Computed values

Q: What does r2SCAN+D3(BJ) give for CS₂ in R-3c (at p = 4 GPa)?
A: The a is 11.00 Å, the unit-cell edge length c is 13.78 Å, the density ρ is 2.102 g cm⁻³, the average nearest-neighbor distance is 1.546 Å, the shortest S–X distance (X in the first shell) is 1.544 Å and the maximum distance from S to its first-shell neighbors is 1.547 Å.
As measured, CS2 (phase not stated) at ambient pressure has a density of 1.5539 g/cm³ (157.5 K).

Task: estimate the r²SCAN result for Pd3In in Pm-3m.
Answer: a 3.999 Å, density ρ 11.27 g cm⁻³, average nearest-neighbor distance 2.828 Å, shortest In–X distance (X in the first shell) 2.828 Å and maximum distance from In to its first-shell neighbors 2.828 Å

Q: What does r²SCAN give for MoPdNi₂Ge₂ in P4mm?
A: The a is 3.607 Å, the unit-cell edge length c is 6.245 Å, the density ρ is 9.503 g cm⁻³, the average nearest-neighbor distance is 2.424 Å, the shortest Pd–X distance (X in the first shell) is 2.481 Å and the maximum distance from Pd to its first-shell neighbors is 3.178 Å.

Q: What does r²SCAN give for Au₂Ag₃ in R-3m?
A: The a is 2.890 Å, the unit-cell edge length c is 35.96 Å, the density ρ is 13.75 g cm⁻³ and the average nearest-neighbor distance is 2.890 Å.

Q: What does r²SCAN give for Ti3Ru in Cmcm?
A: The a is 6.453 Å, the length of lattice vector b is 8.957 Å, the unit-cell edge length c is 4.315 Å, the density ρ is 6.517 g cm⁻³ and the average nearest-neighbor distance is 2.642 Å.

Q: What does r²SCAN give for Mo₂SiGe₃ in Cm?
A: The a is 8.738 Å, the length of lattice vector b is 3.289 Å, the unit-cell edge length c is 6.585 Å, the density ρ is 8.293 g cm⁻³, the average nearest-neighbor distance is 2.632 Å and the lattice angle β of the conventional cell is 112.1 degrees.

Q: What does r²SCAN give for HfNb₂TiC₄ in P2/m?
A: The a is 5.487 Å, the length of lattice vector b is 3.171 Å, the unit-cell edge length c is 5.502 Å, the density ρ is 8.464 g cm⁻³, the average nearest-neighbor distance is 2.232 Å and the lattice angle β of the conventional cell is 109.4 degrees.

Task: estimate the r²SCAN result for MgCu2SiS2Se2 in Fmm2.
Answer: a 7.804 Å, length of lattice vector b 7.828 Å, unit-cell edge length c 10.55 Å, density ρ 4.139 g cm⁻³ and average nearest-neighbor distance 2.261 Å